Simulation summary

Pm-3m RbCaF3(100) on Fd-3m Ge(100) / r²SCAN+rVV10 with HSE06 band edges / valence band offset ΔEv (positive if lower in Ge): -5.65 eV / conduction band offset ΔEc (positive if lower in Ge): 2.39 eV
rhombohedral AgScO₂(0001)/tetragonal AlInP₂(100) [zincblende (110)] heterojunction, coincidence cell 2 / r²SCAN+rVV10 with HSE06 band edges / valence band offset ΔEv (positive if lower in AlInP₂): -1.26 eV / conduction band offset ΔEc (positive if lower in AlInP₂): 0.0770 eV